First-principles data

With DFT (r2SCAN), we obtain for a (110) slab of farringtonite (magnesium phosphate) an ionisation energy of 7.23 eV. Calculations on Ga3ZnLiAs4 (P-42m, #111) with HSEsol yield a magnetic moment of 0.00 μB per atom. With DFT (r2SCAN), we obtain for SnAl2Si2O8 (P-3, #147) a modulus of rigidity (G) of 40 GPa and a Young's modulus E of 106 GPa. With DFT (r2SCAN), we obtain for CrYTeO6 (P-31c, #163) a ΔEf of -2.35 eV/atom. With DFT (r2SCAN), we obtain for YHfAg6 (P4mm) a mass density of 9.86 g/cm^3, a ΔE vs. competing phases of 93 meV per atom, a cohesive energy per atom of 3.54 eV/atom and a Fermi-level density of states of 0.40 per eV per atom. Calculations on a (0001) slab of Nb2HgBa3O9 (P-3m1, #164) with DFT (r2SCAN) yield a surface formation energy of 0.91 J/m^2. Calculations on Zn2Ni5NbSb2 (I4/mmm, #139) with DFT (r2SCAN) yield a volume of 14.8 Å^3/atom. Calculations on PdLi2S (F-43m, #216) with hybrid DFT (HSE06) yield a calculated smallest valence-to-conduction band separation at the same k-point of 0.17 eV. Calculations on Pd7SnSi2 (I4/mmm) with DFT (r2SCAN) yield a volume of 15.6 Å^3/atom. Calculations on Zr7Mg2P9 (P-31m, #162) with a learned potential, on a structure that the potential relaxed and DFT didn't yield a volume of the MLFF-optimized structure without DFT optimization of 18.26 Å^3/atom, a MLIP formation energy (MLIP-relaxed structure, no DFT relaxation) of -1.317 eV/atom and an energy relative to competing phases from a machine-learning potential, on a geometry optimized with the potential but not with DFT of 31 meV per atom. With r2SCAN+rVV10, we obtain for Ba2FeS4 (P21/m) a maximum local magnetic moment of 3.11 μB, a μ_0M_s of 0.00 T, an abs((N_↑ − N_↓)/(N_↑ + N_↓)) at EF of 0.00 % and an energy change from FM to the most stable non-FM ordering of -18 meV per magnetic atom. With DFT (r2SCAN), we obtain for Na2MoO4 (R-3) an electron self-trapping energy of 1.05 eV, a separation between the self-trapped electron level and the bottom of the conduction band of 2.28 eV and a depth of the small electron polaron state localised on molybdenum of 2.28 eV. With DFT (r2SCAN), we obtain for Sr2PtO2H2S2 (C2/m, #12) a Wulff-shape surface energy Σγ_hkl A_hkl/ΣA_hkl of 0.41 J/m^2, an area fraction of the dominant facet family in the Wulff shape of 35 %, an equilibrium morphology flatness of 1.15, a particle elongation (Gibbs–Wulff construction) of 2.06, an equilibrium morphology sphericity of 0.82 and a formation energy at a particle size of 5 nm of -1.620 eV/atom. With r2SCAN+rVV10, we obtain for Ga2S3 (gallium(III) sulfide) (P-3m1, #164) a magnetic moment of 0.00 μB per atom. Calculations on Nb3TaCd4O14 (R-3m, #166) with DFT (r2SCAN) yield a magnetic moment of 0.00 μB per atom. With hybrid DFT (HSE06), we obtain for CuBiO2 (P21/m, #11) a calculated smallest valence-to-conduction band separation at the same k-point of 2.46 eV, a mass density of 7.50 g/cm^3 and a ΔE vs. competing phases of 29 meV per atom. Calculations on NbHf3Si6As2 (C2/m, #12) with DFT (r2SCAN) yield a mass density of 7.91 g/cm^3, a cohesive energy per atom of 5.57 eV/atom and a Fermi-level density of states of 0.179 per eV per atom. With DFT (r2SCAN), we obtain for Mg2MnFe2H10 (P1) a modulus of rigidity (G) of 56 GPa and a Young's modulus E of 134 GPa. With DFT (r2SCAN), we obtain for NiMgEr (P-62m, #189) a modulus of rigidity (G) of 19 GPa and a Young's modulus E of 53 GPa. With DFT (r2SCAN), we obtain for Ta2AlB6 (P6/mmm) a mass density of 9.44 g/cm^3, a ΔE vs. competing phases of 110 meV per atom, a cohesive energy per atom of 6.73 eV/atom and a Fermi-level density of states of 0.22 per eV per atom. Calculations on W6Na2N9 (P-62m, #189) with DFT (r2SCAN) yield a modulus of rigidity (G) of 105 GPa and a Young's modulus E of 265 GPa. Calculations on Rh2Ga4O9 (P-3c1, #165) with hybrid DFT (HSE06) yield a calculated smallest valence-to-conduction band separation at the same k-point of 3.50 eV and a calculated Eg (with SOC) of 3.46 eV. With DFT (PBEsol), we obtain for Al2Zn4Ag5Cu (Pmm2, #25) a volume of 15.0 Å^3/atom. Calculations on Ga3Cu5Te6I2 (I-43m, #217) with r2SCAN+rVV10 yield a ΔEf of -0.28 eV/atom.